Simulation summary

gas-phase dissociative ionization e⁻ + Ni(OH)(Me-amd) → Ni(Me-amd) + OH⁺ + 2 e⁻, Me-amd: N,N'-dimethylacetamidinato
functional: B2GP-PLYP-D3(BJ)//ωB97X-D3(BJ)
remark: not checked against measurements
thermochemical threshold Eth(0 K): 16.36 eV

atomic hydrogen adsorbed on iridium (111) with zinc preadsorbed at 15.5 atoms/nm², 1.03 nm² cell
functional: r2SCAN+rVV10//rev-vdW-DF2
remark: the same calculation in rev-vdW-DF2 missed its lab check on clean surfaces
formation energy relative to H2(g): 0.28 eV
adsorption energy penalty vs. the clean surface (positive = weaker binding): 0.90 eV

monoclinic IGZO (#10), O interstitial (O_i), Ga and Zn ordered in rows, charge +1, spin 1/2, about Cs symmetry, nucleus: Ga with 5 O at 1.87 to 2.04 Å, 2.04 Å from the atom with the most spin
functional: HSE06
remark: the state is in doubt; the isotropic part lacks core polarization
principal value of A(⁶⁹Ga) closest to zero: -12.0 MHz
⁶⁹Ga A-tensor eigenvalue of intermediate magnitude: -12.3 MHz
principal value of A(⁶⁹Ga) with the greatest magnitude: -12.8 MHz

the gas-phase reaction InH2(NMe2) → InH3 + MeN=CH2
functional: CCSD(T)//PBE0-D3(BJ)
remark: not checked against measurements
Δ‡H at 298 K (one step): 143.7 kJ mol⁻¹

reaction SiH3SiH2SiH2* → SiH2SiH2* + SiH3* on Si/Ti-terminated C54-TiSi2(131) (axes a < b < c)
functional: r2SCAN+rVV10//rev-vdW-DF2
remark: not checked against measurements; a bond is so stretched that an adsorbate may be little more than its pieces
reaction energy for separately adsorbed reactants and products: -0.78 eV

cubic titanium nitride (#225), step edge parallel to [010] between (100) terraces, unreconstructed, one layer high, from the vicinal (201) surface with terraces 4.2 Å wide
functional: RPBE on rescaled PBEsol geometries
remark: the same calculation in r2SCAN+rVV10 missed its lab check
E_step per period along the step: 991 meV
E_step per unit length: 231.6 meV/Å

In-Ga-Zn oxide (amorphous, 5:1:6 metal atomic ratio), random O atom, defect-free
functional: r2SCAN with half a core hole
remark: such values missed their lab check; a learned potential made the glass
arithmetic mean of the oxygen K-edge onsets of 32 sites (defined at 0.25 Mb, 1 eV spectral broadening, energy axis calibrated with the measured ZnO peak): 531.58 eV
lowest site-resolved O K-edge NEXAFS onset (32 sites, threshold of 0.25 Mb, spectra broadened by 1 eV and calibrated to the experimental peak of ZnO): 530.87 eV
maximum O K-edge absorption onset over 32 sites (cross-section threshold 0.25 Mb, 1 eV broadening, calibrated to the measured ZnO peak): 532.51 eV
1σ(E_onset) for O K-edge absorption over 32 sites: 0.42 eV
mean O K-edge onset energy of the 5 sites coordinated by 2 In and 2 Zn (at a cross section of 0.25 Mb, 1 eV broadening, aligned to the experimental ZnO peak): 531.20 eV
mean O K-edge onset energy of the 5 sites coordinated by 3 In and 1 Zn (at a cross section of 0.25 Mb, 1 eV broadening, aligned to the experimental ZnO peak): 531.42 eV

CH4 on fluorinated α-Al2O3(0001) with 15.3 bridging F/nm², coverage 0.73 per nm², intact
functional: ωB97M-V//r2SCAN+rVV10
remark: not checked against measurements
adsorption energy E_ads (negative = exothermic): -0.12 eV

surface-fluorinated β-Ga2O3(010), 11.6 F nm⁻², reaction Ga* + F* + SiI4(g) → GaI* + SiFI3(g) at a top Ga atom (originally bonded to 3 F and 2 O), 1.37 nm² cell
functional: r2SCAN+rVV10
remark: not checked against measurements; the surface is metastable, as it has a lower form
ΔE of ligand uptake: -1.31 eV

gas-phase ion-pair dissociation e⁻ + CFBr3 → CFBr2⁺ + Br⁻ + e⁻
functional: B2GP-PLYP-D3(BJ)//ωB97X-D3(BJ)
remark: not checked against measurements
thermochemical threshold Eth(0 K): 7.19 eV

a free-standing (001) film of 2 cation layers cut from polar orthorhombic (Pca21) HfO2, polar axis c, with 2 H2O taken up on each face per 26 Å² cell, faces named by its polarization as cut
functional: LDA on r2SCAN+rVV10 geometries
remark: the same calculation in r2SCAN+rVV10 missed its lab check; the film left that phase as it relaxed, and what it became depends on the search; rough, as the bare film leaves this phase
E_ads per H2O on the clean slab (negative if exothermic): -1.834 eV

an isolated pair of neutral Be and Zn atoms, lowest electronic state found, relative to the separate atoms
functional: scalar-relativistic ωB97M-V
remark: not checked against measurements
interatomic potential at 1.4 Å: 6.695 eV
interatomic potential at 1.5 Å: 4.941 eV
interatomic potential at 1.6 Å: 3.710 eV
interatomic potential at 1.8 Å: 1.871 eV
interatomic potential at 2 Å: 0.916 eV
interatomic potential at 2.2 Å: 0.432 eV

rhombohedral thallium monosulfide (#166), r2SCAN structure
functional: PBEsol
remark: without dispersion, so weakly bound layers or chains may lie too far apart; it has a gap, or nearly one, in some functional, so may be no metal
Sharvin conductance per unit area through the (0001) plane: 0.0826 ×10¹⁵ S/m²
Sharvin conductance per unit area through the (10-10) plane: 0.0410 ×10¹⁵ S/m²
Sharvin conductance per unit area through the (11-20) plane: 0.0403 ×10¹⁵ S/m²
Sharvin conductance per unit area through the (10-11) plane: 0.0416 ×10¹⁵ S/m²

TiSi (Pnma), N migration by the interstitial mechanism, in the fastest direction, along [010], under 1 bar each of NH3 and H2, as if the solution stayed dilute and no compound formed
functional: r2SCAN + harmonic transition-state theory
remark: not checked against measurements
log10 P (permeability in atoms/m/s, T = 100 °C): -5.7
log10 P (permeability in atoms/m/s, T = 400 °C): 7.4
log10 P (permeability in atoms/m/s, T = 800 °C): 13.6

bare Mo(110), pentanenitrile adsorbed, 1.12 nm² cell, gas at 10 Pa
functional: transition-state theory on rev-vdW-DF2//r2SCAN+rVV10
remark: this method missed its lab check on desorption
log₁₀ of the equilibrium fractional surface coverage of the undissociated molecule at 250 °C, reactions excluded: 0.0

wurtzite BeO (P63mc), Ga on Be's site
functional: r2SCAN with HSE06 band edges
remark: such peaks were too low in GaN; this method missed its lab check on levels
Eem (radiative h⁺ capture, initial charge -1): 5.13 eV

surface reaction Rh(C2H5)F5(ads) + H(ads) → RhF5(ads) + C2H6(ads) on Rh(111)
functional: harmonic transition-state theory on r2SCAN+rVV10//rev-vdW-DF2
remark: the same calculation in rev-vdW-DF2 missed its lab check on barriers; the energy of spin polarization is rev-vdW-DF2's; only an estimate, as no saddle converged; the slab's lower magnetic state isn't used
log10 of the forward rate constant in s⁻¹ at 200 °C, per site at unit coverages: -1.9
log10 of the forward rate constant in s⁻¹ at 300 °C, per site at unit coverages: 0.8
log10 of the forward rate constant in s⁻¹ at 400 °C, per site at unit coverages: 2.6
log10 of the backward rate constant in site⁻¹ s⁻¹ at 300 °C and unit coverages: -5.4

adsorbed W(CO)6 on a fluorinated monoclinic ZrO2 (-111) surface carrying 18.0 F atoms per nm², coverage 0.75 per nm², intact
functional: r2SCAN+rVV10
remark: not checked against measurements; the surface is metastable, as it has a lower form; a bond of the surface opens
adsorption energy E_ads (negative = exothermic): -0.69 eV

Si-terminated hexagonal MoSi2(10-11) with adsorbed NH2
functional: RPBE//rev-vdW-DF2
remark: the same calculation in rev-vdW-DF2 missed its lab check
ΔEf [NH3(g)/H2(g) reference]: -0.72 eV

zinc-blende SiGe (F-43m), Rh on Si's site, an ordered alloy, charge -1, atom: Ge with 1 Rh at 2.36 Å and 3 Si at 2.42 to 2.43 Å, 2.4 Å from the defect
functional: r2SCAN ΔSCF
remark: such values missed their lab check; metastable, as the same atoms form a lower defect; one k-point can split like atoms by about 0.3 eV
EB(Ge 2p) − EB(Ge 2p, perfect crystal): -0.45 eV
initial-state term of ΔEB(Ge 2p) (defective minus perfect crystal): -0.40 eV
screening contribution to the Ge 2p binding-energy shift with respect to the pristine crystal: -0.05 eV

dissociative electron capture by gaseous SnH3 to give SnH2 + H⁻
functional: B2GP-PLYP-D3(BJ)//ωB97X-D3(BJ)
remark: not checked against measurements
thermochemical threshold Eth(0 K): 1.43 eV

CaCu5 (P6/mmm)
functional: PBEsol + Boltzmann transport
remark: the same calculation in r2SCAN missed its lab check
ρa(673 K), phonon-limited: 15.6 μΩ-cm
electron-phonon resistivity at 673 K along [001]: 8.89 μΩ-cm
phonon-limited electrical resistivity at 673 K, averaged over directions: 12.5 μΩ-cm

fluorinated monoclinic ZrO2(-111), with 18.0 F per nm², reaction ZrH* + F* + H2(g) → ZrH2* + HF(g) at a top Zr atom (originally bonded to already come out onto the surface, 6.4 Å from its site, and has 6 F), in a rebuilt form of the surface, 1.33 nm² cell
functional: r2SCAN+rVV10
remark: not checked against measurements; includes a rearrangement of the surface; the surface has many rebuilt forms, and lower ones may exist; the surface is metastable, as it has a lower form
ΔE of ligand uptake: 1.93 eV

gaseous TiCl3(NSi2H6), name: trichloro(disilylamido)titanium
functional: B2GP-PLYP-D3(BJ)//ωB97X-D3(BJ)
remark: not checked against measurements; the ion is at best metastable
AIE: 9.62 eV

nitrogen substituting for oxygen in amorphous indium zinc oxide with In:Zn = 2:1, at an O site originally bonded to In at 2.05 Å, In at 2.11 Å, In at 2.13 Å, Fermi level at the conduction band minimum, against ½N2 and ½O2
functional: DD-PBE0
remark: a learned potential made the glass; not checked against measurements, and a related check on crystals missed; one site in one model
defect formation energy E^f[X^q] for q = +1: 5.42 eV
defect formation energy E^f[X^q] for q = -1: 3.86 eV

amorphous In-Zn oxide (In:Zn = 1:5), O atom (bonded to 2 In and 2 Zn; 2.43 Å from the defect) at an O vacancy (charge +2; the missing O was bonded to 3 In; nearest metals In at 2.1 Å, In at 2.3 Å, In at 2.9 Å, Zn at 2.9 Å and Zn at 3.1 Å)
functional: HSE06 on r2SCAN geometries
remark: such values missed their lab check; a learned potential made the glass; includes a lasting rearrangement of the glass
electric quadrupole coupling constant C_Q of the O-17 nucleus: 4.47 MHz

the reaction CNH2* → NH2* + C* on Si-terminated IrSi(011) (axes b < a < c)
functional: r2SCAN+rVV10//rev-vdW-DF2
remark: not checked against measurements
reaction energy for separately adsorbed reactants and products: 0.28 eV

aqueous Si-N scission of Si(NH2)2F-NHSiH3 (SiN cluster model) by 2 HF, 3 further explicit waters, etchant at 1 mol/L, its parts already together, associative path
functional: ωB97M-V/C-PCM//B3LYP-D4
remark: this method missed its lab check; in ωB97M-V/SMD it lies below a neighboring minimum, so is no barrier from that side
Gibbs free energy of TS3 (Si-F bond formation) relative to the separated reactants at 25 °C: -46.6 kJ mol⁻¹

bare IrO2(110) surface, etch step XeF2(g) → F (on 1 Ir) + XeF (near the surface, with no covalent bond to it) (XeF2 breaking its Xe-F bond), 1.20 nm² cell
functional: r2SCAN+rVV10
remark: not checked against measurements
reaction energy referenced to the separated reactants: -2.87 eV

β-silicon nitride, Sn substitutional on Si (Sn_Si), charge -2
functional: r²SCAN
remark: such values missed their lab check
N 1s ΔBE (initial state, defective minus perfect crystal, 2-atom average at 3.6 Å from the defect center): -0.74 eV
Si 2p binding energy shift relative to defect-free bulk in the initial-state approximation (single atom 3.7 Å from the defect centre): -1.85 eV
Si 2p binding energy shift relative to defect-free bulk in the initial-state approximation (single atom 3.8 Å from the defect centre): -1.86 eV

OH-terminated α-cristobalite SiO2(101) with 4.9 single Si-OH groups per nm², band of the O-H stretch of weakly hydrogen-bonded OH bonded to Si (3 modes per cell) at the reacting site before the step O-H* + Hf(OMe)4 → O-Hf(OMe)3* + MeOH, 1.6 nm² cell
functional: PBEsol
remark: not checked against measurements; rough, from few k-points
IR band intensity per simulation cell (sum over both field directions parallel to the surface): 1600 km/mol

the gas-phase dissociative electron attachment e⁻ + HfCl3(SMe) → HfCl3 + SMe⁻
functional: CCSD(T)//ωB97X-D3(BJ)
remark: not checked against measurements
thermochemical threshold Eth(0 K): 2.07 eV